{"compound": "monoclinic HfO2", "space_group": "P21/c", "system": "Te on O's site, on the O site with 4 Hf neighbours at a mean 2.20 Å, net spin 0 μB at charge +4 and 1 μB at charge +3", "method": "HISS", "remark": "it has rearranged away from the named sites; one charge is never the lowest (negative U); an unsure charge correction", "offset ΔQ of the potential energy curve minima for charge states +4 and +3 [amu^½ Å]": 3.88, "largest single-atom relaxation between charge states +4 and +3 [angstrom]": 0.26}